| compound | symmetry | system | functional | remark | result | lab value |
|---|---|---|---|---|---|---|
| L12 MnNi3 | Pm-3m | +1.6% isotropic strain within the (001) plane | HSE12s | - | density of states within about 0.2 eV of the Fermi level 0.353 states/eV per atom; spin polarisation near the Fermi level -22.49 %; largest spin moment on one atom 4.272 μB | unstrained MnNi3 (Pm-3m): ordered moment 3.18 μB (for Mn, ordered alloy, average Mn moment) |
| VPt2Ni2 | C2/m | - | HSE06 | - | density of states within about 0.2 eV of the Fermi level 0.693 states/eV per atom | - |
| Sn3Ge5 | P-4m2 | +1.5% biaxial strain in the (110) plane, other dimensions held | PBEsol | - | density of states within about 0.2 eV of the Fermi level 0.080 states/eV per atom; energy relative to the unstrained cell 4.694 meV/atom; mean in-plane stress, positive in tension 1.764 GPa | - |
| CaPtCu2 | R3m | - | r2SCAN | - | density of states within about 0.2 eV of the Fermi level 0.352 states/eV per atom; mean Fermi velocity 6.794 10⁵ m/s | - |
| SnGeSi | P-3m1 | +4.5% biaxial strain in the (0001) plane | rSCAN | - | density of states within about 0.2 eV of the Fermi level 0.056 states/eV per atom | - |
| Nb3Pd2 | I4/mmm | +3% biaxial strain in the (001) plane, other dimensions held | optB88-vdW | - | density of states within about 0.2 eV of the Fermi level 0.882 states/eV per atom | - |
| Zr2S3Se | P3m1 | - | optB86b-vdW | - | density of states within about 0.2 eV of the Fermi level 0.263 states/eV per atom | - |
| TiNbMn2 | P4/mmm | - | r2SCAN+SOC | - | density of states within about 0.2 eV of the Fermi level 0.555 states/eV per atom; largest spin moment on one atom 0.838 μB; largest orbital moment on one atom, in size 0.013 μB | - |
| YTiGe | P4/nmm | lattice fixed to that of YZrGe | WC | - | density of states within about 0.2 eV of the Fermi level 1.062 states/eV per atom | - |
| Ga2Al2PN3 | R3m | - | PBEsol | - | density of states within about 0.2 eV of the Fermi level 0.109 states/eV per atom | - |
| NbMnRuIr | F-43m | - | vdW-DF-cx | - | density of states within about 0.2 eV of the Fermi level 0.371 states/eV per atom; mean Fermi velocity 4.094 10⁵ m/s; spin polarisation near the Fermi level 24.37 %; largest spin moment on one atom 3.796 μB | - |
| TaW | P4/nmm | - | r2SCAN | - | density of states within about 0.2 eV of the Fermi level 0.623 states/eV per atom; mean Fermi velocity 6.917 10⁵ m/s; shear modulus (Hill average) 98.88 GPa; Young's modulus (Hill average) 262.6 GPa; elastic constant C11 410.2 GPa; elastic constant C12 186.1 GPa | - |
| ZrVW2N2 | Amm2 | - | optPBE-vdW | - | density of states within about 0.2 eV of the Fermi level 0.619 states/eV per atom | - |
| Ti2Pt2NiCuAl2 | P-4m2 | -3% [001] uniaxial strain | HSE06 | - | density of states within about 0.2 eV of the Fermi level 0.387 states/eV per atom; energy relative to the unstrained cell 1.312 meV/atom; uniaxial stress, positive in tension -0.846 GPa | - |
| AlBNP | Pmm2 | - | rSCAN | - | density of states within about 0.2 eV of the Fermi level 0.152 states/eV per atom; mean Fermi velocity 8.884 10⁵ m/s | - |
| Zr4P2Se3S | Pm | -2.25% axial strain along [100] at fixed cross-section | rVV10 | doubtful | density of states within about 0.2 eV of the Fermi level 0.359 states/eV per atom | - |